Simulation summary

| Compound | Symmetry | Method | Elastic constant C11 [GPa] | Elastic constant C12 [GPa] | Elastic constant C13 [GPa] | Elastic constant C22 [GPa] | Elastic constant C23 [GPa] | Elastic constant C33 [GPa] |
|---|---|---|---|---|---|---|---|---|
| AgS4 | C2/m | r2SCAN+rVV10 | 39.6 | 18.7 | 38.9 | 60.6 | 31.2 | 80.1 |